| Formula | Symmetry | Case | experimental value | Theory | Result |
|---|---|---|---|---|---|
| Pb2TiHfO6 | #107 | - | - | PBEsol | volume per atom 13.1 A^3/atom |
| ScGe2SbTe5 | #156 | -0.5% uniaxial strain along [11-20] | - | PBE+D2 | harmonic mean of the directional hole effective masses 0.116 m₀ |
| SnO2 (stannic oxide) | #70 | - | SnO2 (rutile, P42/mnm): band gap = 3.7 eV | HSE06@PBE | computed lowest direct band-gap energy E_dir 3.785 eV |
| Al3P2As | #9 | - | - | PBEsol | harmonic mean of the directional hole effective masses 0.311 m₀; GH 43.58 GPa; Hill-averaged Young's modulus 111.0 GPa; ω_max(Γ) of the simulation cell 429.9 1/cm; total-energy difference E − E(ordered Imm2) -0.376 meV per atom |